[SevenNet-l3i5 (machine-learned potential)] In2Ga2SeTe3 [Fmm2], +1.5% uniaxial strain along [010]: E(ε) − E(0) = 0.563 meV per atom, applied uniaxial stress (σ > 0 for tension) = 0.389 GPa
[MACE-MPA-0 (machine-learned potential)] fluorite-type CoSi2 [Fm-3m], +0.8% biaxial strain in the (001) plane: E(ε) − E(0) = 0.864 meV per atom, mean biaxial stress (tension positive) = 1.333 GPa
[CHGNet 0.3.0 (machine-learned potential)] TiV3O8 [P2/m], -2.25% biaxial strain in the (001) plane: E(ε) − E(0) = 5.789 meV per atom, mean biaxial stress (tension positive) = -3.820 GPa
[SevenNet-0 (machine-learned potential)] PrHg2 [#191], +3.6% shear strain between [1-100] and [0001] (remark: not the ground state): E(ε) − E(0) = 1.820 meV per atom, stress in shear = 0.609 GPa
[PET-OMat-S (machine-learned potential)] La4FeCuO8 [Cmmm], +0.8% biaxial strain in the (010) plane: E(ε) − E(0) = 1.658 meV per atom, mean biaxial stress (tension positive) = 2.230 GPa
[CHGNet 0.3.0+D3(BJ) (machine-learned potential)] CuWO4 [P-1], +3% biaxial strain in the (010) plane: E(ε) − E(0) = 7.722 meV per atom, mean biaxial stress (tension positive) = 3.529 GPa
[rigid-ion Morse (force field)] low clinoenstatite magnesium metasilicate, -1.6% biaxial strain in the (010) plane: E(ε) − E(0) = 3.850 meV per atom, mean biaxial stress (tension positive) = -3.745 GPa
[SevenNet-l3i5 (machine-learned potential)] In2Ga3AlN6 [#8], +1.5% biaxial strain in the (001) plane: E(ε) − E(0) = 4.686 meV per atom, mean biaxial stress (tension positive) = 3.815 GPa
[PBE+D3(BJ)] Ba2AgSb [#225], +1% biaxial strain in the (110) plane, other dimensions held: E(ε) − E(0) = 1.625 meV per atom, mean biaxial stress (tension positive) = 0.723 GPa
[PBEsol] GaAl2N3 [#164], +3.6% biaxial strain in the (10-10) plane, other dimensions held: E(ε) − E(0) = 41.98 meV per atom, mean biaxial stress (tension positive) = 20.05 GPa
[PBEsol] Al8BC5 [#166], -1.6% uniaxial strain along [0001]: E(ε) − E(0) = 2.616 meV per atom, applied uniaxial stress (σ > 0 for tension) = -4.303 GPa
[PET-OMat-S (machine-learned potential)] karelianite (divanadium trioxide), +2% uniaxial strain along [1-100], other dimensions held: E(ε) − E(0) = 3.769 meV per atom, applied uniaxial stress (σ > 0 for tension) = 5.481 GPa